{"formula": "Si DB (back bonds: 2 Ge, 1 O) near the HfO2/SiO2/Si0.75Ge0.25(001) interface (Si0.75Ge0.25 pseudomorphic to Si)", "case": "0.4 Å into the Si0.75Ge0.25 from interface 4, the lower (001) face of Si0.75Ge0.25 against SiO2, total charge 0, reaction: among the atoms of Si• + H2S, a step that breaks Hf-S and forms Si-S and Hf-H", "xc": "hybrid DFT (HSE06)", "remark": "one path at one site in one model; a more direct path may be much lower; not checked against measurements", "energy of the transition state relative to the neutral dangling bond alone and H2S in the gas [eV]": 0.31}